With MEAM (force field), we obtain for orthorhombic MnFe2 (Fmmm) (-0.8% biaxial strain in the (010) plane) an average volume per atom of 11.8 Å³/atom.